Computed values

## kesterite-type CZGeS, +3% biaxial strain in the (100) plane
PET-OMAD-S+D3(BJ) (machine-learned potential) results
minimum optical phonon frequency ω_min at the Γ point (imaginary modes negative): 75.45 1/cm

## tetragonal FePtNi2 (P4/mmm, #123)
EAM (force field) results
minimum optical phonon frequency ω_min at the Γ point (imaginary modes negative): 149.2 1/cm

## hexagonal iron monoboride (P-6m2, #187), +1.5% biaxial strain in the (11-20) plane
DFT-LDA results
minimum optical phonon frequency ω_min at the Γ point (imaginary modes negative): 570.4 1/cm

## rhombohedral Ga4Al3PAs6 (R3m, #160), on the lattice of In4Al3PAs6
DFT (PBEsol) results
minimum optical phonon frequency ω_min at the Γ point (imaginary modes negative): 36.23 1/cm

## 1T-manganese diselenide, +2.25% biaxial strain in the (0001) plane, other dimensions held
rVV10 results
minimum optical phonon frequency ω_min at the Γ point (imaginary modes negative): 130.9 1/cm

## rhombohedral Zn2SeTe (R-3m, #166)
DFT (PBEsol) results
minimum optical phonon frequency ω_min at the Γ point (imaginary modes negative): 43.81 1/cm

## monoclinic ZnN6 (C2, #5), -2.4% biaxial strain in the (001) plane, other dimensions held
r2SCAN meta-GGA results
minimum optical phonon frequency ω_min at the Γ point (imaginary modes negative): 48.98 1/cm
direction-averaged optical dielectric constant: 3.039
orientationally averaged refractive index in the long-wavelength limit: 1.743

## tetragonal HfIrCu2 (P4/mmm, #123)
DFT (PBEsol) results
minimum optical phonon frequency ω_min at the Γ point (imaginary modes negative): 122.2 1/cm
e-ph resistivity at room temperature (I ∥ ab): 20.60 μΩ·cm
phonon resistivity ρ_ph parallel to c at room temperature: 52.09 μΩ·cm
e-ph coupling constant: 0.436
300 K electron mean free path: 4.299 nm